{"formula": "TaMoCr2C2", "sg": "Pm", "xc": "SevenNet-l3i5 (machine-learned potential)", "volume [Å³/atom]": 11.7}